{"formula": "an isolated pair of neutral Zn and Pt atoms", "case": "lowest electronic state found, relative to the separate atoms", "xc": "scalar-relativistic LDA", "remark": "not checked against measurements; lacks spin-orbit coupling, which matters here", "interaction energy at a separation of 1.6 Å [eV]": 7.471, "interaction energy at a separation of 1.8 Å [eV]": 0.576, "interaction energy at a separation of 2 Å [eV]": -1.868, "interaction energy at a separation of 2.2 Å [eV]": -2.421}
{"formula": "Nb + Xe system (two neutral atoms in free space)", "case": "lowest electronic state found, relative to the separate atoms", "xc": "scalar-relativistic PBE0", "remark": "not checked against measurements", "interaction energy at a separation of 0.35 Å [eV]": 8515.5, "interaction energy at a separation of 0.4 Å [eV]": 5854.1, "interaction energy at a separation of 0.45 Å [eV]": 4212.6, "interaction energy at a separation of 0.5 Å [eV]": 3137.0, "interaction energy at a separation of 0.6 Å [eV]": 1809.1, "interaction energy at a separation of 0.7 Å [eV]": 1054.7}
{"formula": "Li + Ca system (two neutral atoms in free space)", "case": "lowest electronic state found, relative to the separate atoms", "xc": "scalar-relativistic MP2", "remark": "not checked against measurements", "interaction energy at a separation of 0.3 Å [eV]": 673.3, "interaction energy at a separation of 0.35 Å [eV]": 471.7, "interaction energy at a separation of 0.4 Å [eV]": 339.2, "interaction energy at a separation of 0.45 Å [eV]": 250.8, "interaction energy at a separation of 0.5 Å [eV]": 190.7, "interaction energy at a separation of 0.6 Å [eV]": 119.6}
{"formula": "Si + Fe system (two neutral atoms in free space)", "case": "lowest electronic state found, relative to the separate atoms", "xc": "scalar-relativistic r²SCAN", "remark": "not checked against measurements", "interaction energy at a separation of 0.2 Å [eV]": 7001.4, "interaction energy at a separation of 0.25 Å [eV]": 4477.8, "interaction energy at a separation of 0.3 Å [eV]": 2936.2, "interaction energy at a separation of 0.35 Å [eV]": 1981.4, "interaction energy at a separation of 0.4 Å [eV]": 1385.1, "interaction energy at a separation of 0.45 Å [eV]": 998.3}